Calculated properties

Q: What does r²SCAN give for orthorhombic Cr$_2$Ni$_3$Pt$_3$ intermetallic in Pmmm, no. 47?
A: The bulk modulus is 200 GPa.

Task: estimate the r²SCAN shifted to the HSE06 gap result for CuAs3O8 in C2/m.
Answer: n(589 nm) at 34° from c 1.24, b-axis refractive index at 589 nm 1.83 and RI at 589 nm (vibration direction 42° from a) 2.52

Task: estimate the r²SCAN result for tetragonal TiNbSn$_4$ intermetallic in I4/mcm, no. 140.
Answer: occupation n_5p per Sn atom 2.6 and band center ε_5p − E$_F$ of occupied Sn states -2.73 eV

Task: estimate the r²SCAN+rVV10 result for triclinic C$_{40}$H$_{32}$N$_2$O$_4$ in P$\bar{1}$, no. 2.
Answer: energy separation ΔE to the next valence band 0.02 eV